[Ca(C4H5O6)(H2O)7]⁺(aq) ⇌ [Ca(C4H4O6)(H2O)5](aq) + 2 H2O + H⁺(aq), ligand, in any protonation state: L-tartrate by ωB97M-V/SMD//B3LYP-D4 with no outer waters and a literature proton hydration energy (remark: this method missed its lab check; the method's mean absolute error on like measurements is 4.1 log units) -> acidity constant pK_a at 25 °C -1.4, ΔrG° at 25 °C -8.0 kJ mol⁻¹
V_O in a-Sn-Zn-O (Sn:Zn = 1:1), 24 sampled electron trap sites, EF at the CBM by r²SCAN (remark: a learned potential made the glass; not checked against measurements) -> sites stable in the +2 charge state, as a share of all sites 67 %, sites stable in the 0 charge state, as a share of all sites 29 %, sites stable in the +1 charge state, as a share of all sites 4 %
h-BN (space group P63/mmc), Be on B's site next to a vacancy of N, at the measured lattice, charge -1, spin 1/2, about C2v symmetry, nucleus: N with 3 B at 1.44 to 1.45 Å, 4.09 Å from the atom with the most spin, mean of 2 alike by r²SCAN on HSE06 geometries -> CQ(¹⁴N) -0.07 MHz, N↑ − N↓ in the atom's Voronoi cell 0.008 electrons
diamond-cubic Ge (space group #227), interstitial C atom, at the measured lattice, charge +1, spin 1/2, about C2v symmetry, nucleus: Ge with 4 Ge at 2.39 to 2.45 Å, 3.53 Å from the atom with the most spin, mean of 2 alike by HSE06 -> N↑ − N↓ in the atom's Voronoi cell 0.039 electrons, s-orbital spin population in the atom's PAW sphere 0.004 electrons, Np↑ − Np↓ in the atom's PAW sphere 0.024 electrons
amorphous ternary oxide containing gallium and zinc in a mole ratio of 1 to 2, O atom (bonded to 1 Ga and 3 Zn; 3.55 Å from the defect) at interstitial H (charge +1; as a hydroxyl; nearest metals Ga at 2.4 Å, Zn at 2.5 Å, Zn at 2.6 Å, Zn at 2.8 Å and Ga at 2.9 Å) by r²SCAN (remark: such values missed their lab check; a learned potential made the glass; includes a lasting rearrangement of the glass) -> electric quadrupole coupling constant C_Q of the O-17 nucleus 2.67 MHz, EFG asymmetry parameter η 0.79
O_i near the interfaces of the HfO2/SiO2/Si(001) stack, 0.9 Å into the amorphous HfO2 from interface 2, the first interface of SiO2 with HfO2, bonded to 1 Hf + 1 O + 1 Si at charge 0, bonded to 1 Hf + 2 Si at charge -2 by HSE06 (remark: one site in one model; includes a wider rearrangement of the stack; the defect moves or rebonds away from this site; not converged with the cell's size; its depth differs with its charge; this method missed its lab check) -> effective Hubbard correlation energy U of the defect at charge -1 -1.29 eV
polar orthorhombic (Pca21) Hf0.75Zr0.25O2 with Al on 12.5% of the cation sites and compensating vacancies on 3.12% of the O sites, stress-free, one quasi-random Hf21Zr7Al4O62 cell, uniform polarization reversal through the tetragonal structure by HSE06 on r²SCAN+rVV10 geometries (remark: not checked against measurements; the tetragonal structure is distorted; the reversed state isn't stable) -> barrier height to the tetragonal (t) phase 13.1 meV per formula unit
bare Ru(0001), band of the symmetric C-H stretch of CH3 bonded to Al and Ru (one mode per cell) at the reacting site after the step AlMe3 → AlMe2* + Me*, 1.0 nm² cell by rev-vdW-DF2 (remark: such values missed their lab check in r2SCAN+rVV10; the product may have lower forms) -> wave number (harmonic) 2827 cm^-1
short-circuited HfN(111)/Zn0.67Mg0.33O(0001)/HfN(111) capacitor with a wurtzite film and N-terminated electrodes, ferroelectric: 8 cation layers, single domain, ordering: zigzag minority-cation chains, electrodes: rock-salt HfN strained to the ferroelectric, interfaces: abrupt by r²SCAN+rVV10 (remark: not checked against measurements; an electrode reconstructed; a band edge is near the Fermi level in r2SCAN+rVV10, so carriers may spill into the film) -> out-of-plane electric field in the film (negative when opposite to the polarization) -3.7 MV/cm
gaseous Hf(NEt2)3, name: tris(diethylamido)hafnium by binary-encounter-Bethe (BEB) theory on G0W0 levels//ωB97X-D3(BJ) (remark: not checked against measurements) -> total cross section for ionization by electron impact at 8 eV 1.03 Å², total cross section for ionization by electron impact at 10 eV 2.70 Å², total cross section for ionization by electron impact at 12 eV 4.62 Å², total cross section for ionization by electron impact at 15 eV 9.83 Å², total cross section for ionization by electron impact at 20 eV 20.8 Å², total cross section for ionization by electron impact at 30 eV 36.2 Å²
α-Al2O3 (space group #167), Zn–Hf complex (Zn_{Al}–Hf_{Al}), charge 0, atom: Hf with 6 O at 2.02 to 2.05 Å, part of the defect by PBEsol ΔSCF on r²SCAN geometries (remark: such values missed their lab check, which had only other elements; the frozen core may make Hf's shifts 10 to 20% too large) -> Hf 4f core-level binding energy shift relative to substitutional Hf on the Al site in charge state +1 -0.73 eV
a shorted capacitor of polar (Pca21) HfO2 (001) between W(110) electrodes, 8 cation planes thick, bcc W strained to fit the film, abrupt single-domain model, polarization counted from cubic fluorite, with 1/2 O removed for each outermost cation at its top interface, polarized away from the top interface by PBEsol on r²SCAN+rVV10 geometries (remark: the same calculation in HSE06 missed its lab check) -> electron barrier Φe at the interface with negative bound polarization charge 1.58 eV, Φn (P pointing toward the interface) 2.09 eV, hole barrier Φh at the interface with negative bound polarization charge 2.83 eV, p-type Schottky barrier with polarisation pointing towards the interface 2.32 eV